{"formula": "P1 Pa1 Pt1", "sg": "P-6m2", "case": "element: H", "xc": "the filling of voids (a learned potential's choice of filling)", "number of H atoms inserted per formula unit": 1}